Simulation summary

We ran RPBE//rev-vdW-DF2 on CH3CH2I on CH3-precovered Ru(0001) (5.9 CH3/nm²) (slab cell with a surface area of 1.02 nm²) (remark: the same calculation in rev-vdW-DF2 missed its lab check on clean surfaces) and found that its adsorption energy (negative if bound) is 0.05 eV and its change in adsorption energy from the clean surface (positive if weaker) is 0.49 eV.
When YCp3 adsorbed on α-cristobalite SiO2(101) with 4.9 single silanols per nm² (coverage 0.61 per nm², intact) is calculated with rev-vdW-DF2//r²SCAN+rVV10 (remark: the same calculation in r2SCAN+rVV10 missed its lab check), the adsorption energy (negative if bound) is -1.29 eV.
When MoH2Cp2 adsorbed on Mo(110) precovered with 6.8 O per nm² (1.75 nm² cell) is calculated with optB88-vdW//rev-vdW-DF2 (remark: the same calculation in rev-vdW-DF2 missed its lab check on clean surfaces), the adsorption energy (negative if bound) is -2.90 eV.
We ran RPBE-D3//r²SCAN+rVV10 on MoO2Cl2 adsorbed on the clean, buckled-dimer Ge(100)-p(2×2) surface (molecularly adsorbed at 0.78 per nm²) (remark: the same calculation in r2SCAN+rVV10 missed its lab check) and found that its adsorption energy (negative if bound) is -1.02 eV.
We ran RPBE-D3//r²SCAN+rVV10 on BuSH adsorbed on β-Si3N4(0001) with 6.0 NH2 and 6.0 NH per nm² (molecularly adsorbed at 0.67 per nm²) (remark: not checked against measurements) and found that its adsorption energy (negative if bound) is -0.54 eV.
We ran RPA@PBEsol//r²SCAN+rVV10 on HF adsorbed on Si(100)-(2×1), with one OH and one H on each dimer, and every OH on the same side of the row (coverage 0.85 per nm², intact) (remark: not checked against measurements) and found that its adsorption energy (negative if bound) is -0.57 eV.
When thiophene adsorbed on hydroxylated α-Al2O3(0001), with 15.3 bridging OH per nm² (coverage 0.73 per nm², intact) is calculated with r²SCAN+rVV10 (remark: not checked against measurements), the adsorption energy (negative if bound) is -0.49 eV.
When Al(dmap)Cl2 adsorbed on Al/Ni-terminated NiAl(110) (dmap: 1-dimethylamino-2-propoxide) is calculated with rev-vdW-DF2 (remark: this method missed its lab check; an adsorbate has partly split), the adsorption energy (negative if bound) is -1.74 eV and the formation energy (against Al(s), CH4(g), H2O(g), NH3(g), HCl(g) and H2(g)) is -1.25 eV.
When AlMe2Cl adsorbed on hydroxylated monoclinic HfO2(-111), with 2.3 terminal OH, 2.3 bridging OH and 2.3 H2O per nm² (molecularly adsorbed at 0.76 per nm²) is calculated with RPA@PBEsol//r²SCAN+rVV10 (remark: not checked against measurements; counts from the monomer, though the vapour can be largely dimers; a bond of the surface opens), the adsorption energy (negative if bound) is -2.00 eV.
When CH4_ads on rhodium (111) is calculated with rev-vdW-DF2 (remark: this method missed its lab check), the adsorption energy (negative if bound) is -0.14 eV.
When ZrCl4 on bare TiO2 anatase (101) (molecularly adsorbed at 0.86 per nm²) is calculated with ωB97M-V//r²SCAN+rVV10 (remark: not checked against measurements), the adsorption energy (negative if bound) is -2.76 eV.
We ran rev-vdW-DF2//r²SCAN+rVV10 on acetylacetone (enol) adsorbed on a free monolayer of MoS2 (molecularly adsorbed at 0.72 per nm²) (remark: not checked against measurements) and found that its adsorption energy (negative if bound) is -0.51 eV.
When WCl5 on Si0.5Ge0.5(100)-(2×1):H, one H on every dimer atom (molecularly adsorbed at 0.82 per nm²) is calculated with RPBE-D3//r²SCAN+rVV10 (remark: not checked against measurements; one random arrangement of the alloy), the adsorption energy (negative if bound) is -0.90 eV.